Calculated properties

* the reaction Nb(N(CH3)2)3* → Nb(N(CH3)2)2* + N(CH3)2* on Si-terminated NbSi2(10-12): optB88-vdW//rev-vdW-DF2 (remark: the same calculation in rev-vdW-DF2 missed its lab check; the surface itself rearranges; the barrier may be too low, as DFT didn't follow the whole path) activation barrier from the adsorbed reactant 0.99 eV
* gas-phase dissociation AlMe2Ph⁺ → AlMe2 + Ph⁺: ωB97M-V//ωB97X-D3(BJ) (remark: not checked against measurements) dissociation energy at 0 K 3.60 eV
* Rh(hfac) adsorbed on Rh(111), hfac: hexafluoroacetylacetonate: rev-vdW-DF2 longest C-F bond length within the adsorbate 1.36 Å
* first intermediate in the aqueous cleavage of the Hf-O bond of Hf(OH)3-OZr(OH)3 (a cluster model of doped or mixed HfO2) by HF with H3O⁺, 3 further explicit waters, etchant at 1 mol/L, its parts already together, a path on which the metal first binds the new group; at this point: with the bond whole and a new group other than water on the metal: ωB97M-V/SMD//B3LYP-D4 Hf-O Wiberg bond order (bond to the leaving group) 0.90, intrinsic atomic orbital charge on the central Hf 1.75 e, intrinsic atomic orbital charge on the leaving O -0.81 e, Hf-F Wiberg bond order (new bond) 0.64
* B4 OZn, N_O-Cu_Zn pair, charge 0, spin 1, about C1 symmetry, nucleus: N with 1 Cu at 1.82 Å and 3 Zn at 1.96 to 2.06 Å, part of the defect, 1.82 Å from the atom with the most spin: DD-PBE0 on HSE06 geometries isotropic ¹⁴N hyperfine coupling a 18.9 MHz, axial ¹⁴N hyperfine coupling b (A∥ = a + 2b) 9.84 MHz, quadrupole coupling eQVzz/h of ¹⁴N 3.72 MHz, net spin on the atom (in its Voronoi cell) 0.769 electrons
* a single Pt adatom on Al(111): transition-state theory on PBEsol with r²SCAN+rVV10's prefactor (remark: the same calculation in r2SCAN+rVV10 missed its lab check on barriers; the prefactor is assumed, and may be tenfold off) rate per path of exchange with a surface atom (25 °C) 150000 s⁻¹, rate per path of exchange with a surface atom (100 °C) 4.2e+06 s⁻¹, rate per path of exchange with a surface atom (250 °C) 1.9e+08 s⁻¹, rate per path of exchange with a surface atom (400 °C) 1.6e+09 s⁻¹
* β-Ga2O3 (C2/m) containing H_O defects at 9.5×10²⁰ cm⁻³ (1.67% of all O sites), charge-neutral periodic doping, site bonded to 3 gallium atoms (1 tetrahedral), cell fixed to the undoped r2SCAN lattice, dopant site symmetry m, no spin-orbit interaction: LAK on r²SCAN geometries (remark: not checked against measurements; another form is close in energy, and other methods may prefer it) Fermi level above the conduction band edge (undoped host with as many electrons in jellium) 1.026 eV
* the gas-phase dissociation SnCl3(NSi2H6)⁺ → SnCl3⁺ + NSi2H6: ωB97M-V//ωB97X-D3(BJ) (remark: not checked against measurements; the ion is at best metastable) dissociation energy at 0 K 2.64 eV